Calculated properties

Calculations on Ti2Te (No. 139) with r2SCAN meta-GGA yield a density of states at the Fermi level with spin-orbit coupling of 0.65 per eV per atom.
Calculations on Mg7IrPt2 (No. 156) with r2SCAN meta-GGA yield a density of states at the Fermi level with spin-orbit coupling of 0.30 per eV per atom and an E_coh (SOC) of 3.36 eV atom⁻¹.
Calculations on Y2Pt3Zn (No. 194) with r2SCAN meta-GGA yield a density of states at the Fermi level with spin-orbit coupling of 0.48 per eV per atom and an E_coh (SOC) of 5.28 eV atom⁻¹.
With r2SCAN meta-GGA, we obtain for SrPt2InSn (No. 11) a density of states at the Fermi level with spin-orbit coupling of 0.47 per eV per atom.
Calculations on WMnCo2 (Fm-3m) with r2SCAN meta-GGA yield a density of states at the Fermi level with spin-orbit coupling of 0.27 per eV per atom and an E_coh (SOC) of 5.08 eV atom⁻¹.
Calculations on Hf3NiAu2Zn3 (No. 189) with r2SCAN meta-GGA yield a density of states at the Fermi level with spin-orbit coupling of 0.62 per eV per atom.
With r2SCAN meta-GGA, we obtain for La2IrAgGe4 (Amm2) a density of states at the Fermi level with spin-orbit coupling of 0.32 per eV per atom.
Calculations on Ca2Sc4Bi3O2 (No. 139) with r2SCAN meta-GGA yield a density of states at the Fermi level with spin-orbit coupling of 0.33 per eV per atom.
Calculations on DyAgPb (No. 186) with r2SCAN meta-GGA yield a density of states at the Fermi level with spin-orbit coupling of 0.12 per eV per atom.
With r2SCAN meta-GGA, we obtain for Mn3Co4Sb (No. 139) a density of states at the Fermi level with spin-orbit coupling of 0.41 per eV per atom.
With r2SCAN meta-GGA, we obtain for CaInSn (No. 14) a density of states at the Fermi level with spin-orbit coupling of 0.20 per eV per atom.
With r2SCAN meta-GGA, we obtain for NiPt (No. 1) a density of states at the Fermi level with spin-orbit coupling of 0.91 per eV per atom and an E_coh (SOC) of 4.93 eV atom⁻¹.